[VASP (PBEsol)] Si, doped with 10^20.12 cm⁻³ B and 10^19.1 cm⁻³ Sn, grown at 800 °C: log₁₀(p/cm⁻³) = 20.12, log₁₀ of the solubility C_sol in cm⁻³ = 19.46, dopant supersaturation = 0.203 eV
[hybrid DFT (HSE06)] inverse perovskite lithium strontium hydride: calculated smallest direct gap = 3.94 eV
[r2SCAN+rVV10] KLi3O2 (P31m): calculated smallest direct gap = 3.87 eV
[r2SCAN+rVV10] rhombohedral ScAlCO (R-3m, no. 166): calculated bandgap = 0.1 eV